DFT results

We ran rev-vdW-DF2 on a neutral H interstitial in TaSSe in P63mc (24-atom cell, from the pure elements) (remark: doubtful: it includes the strain energy of another functional's geometry) and found that its formation energy is 0.63 eV.
We ran r2SCAN+D4 on ordered InTe0.25Se0.25S0.5 in Pm and found that its hole mass (harmonic mean over directions) is 0.297 m_e.
We ran r2SCAN on N at the O position (site 4 of 4) in Ge2O8PbSi in C2 (with 12.5% nitrogen) and found that its net spin moment of the cell is 1 μB and its largest spin moment on one atom is 0.358 μB.
We ran SCAN on Au at the Ni position (site 2 of 5) in CoFe3Ni8 in Pmmm (with 12.5% gold) and found that its density of states within about 0.4 eV of the Fermi level is 0.586 states/eV per atom, its spin polarisation near the Fermi level is -54.84 %, its net spin moment of the cell is 16.73 μB and its largest spin moment on one atom is 3.225 μB.
We ran PBEsol on a neutral O monovacancy (next to 1 Zn) in GaO4TlZn in R3m (supercell of 28 atoms) and found that its largest shift of a host atom is 0.675 Å.
We ran EAM (force field) on the (110) surface of B2 WMo in Pm-3m (17.9 Å film) and found that its surface energy is 2.39 J/m2.
We ran r2SCAN on AlN in F-43m and found that its bulk modulus is 212 GPa. Measurements on AlN (wurtzite, P63mc) find a bulk modulus of 209 GPa (ultrasonics).
We ran PBEsol on a (11-20) thin film of palladium monotelluride (about 10 Å thick, with platinum in place of the outermost palladium) and found that its work function is 4.82 eV.
We ran PET-OMat-S (machine-learned potential) on MnP-type nickel monosilicide(001) surface in Pnma (slab thickness = 14.0 Å) and found that its surface energy is 1.81 J/m2.
We ran PBE+D3(BJ) on a nanosheet of Ga5InS2Se4 in Cm (1 layer thick) and found that its formation energy is -0.54 eV/atom.
We ran LDA on a (100) thin film of As2CaPd2 (roughly 9 angstroms thick, using the ordered phase's crystallographic axes, outermost arsenic atoms replaced by silicon) and found that its work function is 4.33 eV.
We ran PBE on the (11-20) surface of wurtzite InN in P63mc (7.2 Å film) and found that its surface energy is 1.24 J/m2.
We ran PBE on the (001) surface of CoSbS in P213 (8.8 Å film) and found that its surface energy is 0.81 J/m2.
When C at the N position (site 1 of 3) in ordered Hf0.75Zr0.25N in Pmmm (with 25% carbon) is calculated with PBEsol, the density of states within about 0.4 eV of the Fermi level is 0.276 states/eV per atom.
We ran PBEsol on the (100) surface of CsSrBr3 in Pnma (16.8 Å film) and found that its electron affinity is 2.53 eV.
When a nanosheet of ordered As2S1.5Se1.5 is calculated with PBE+D3(BJ) (remark: doubtful), the ionization energy is 5.29 eV.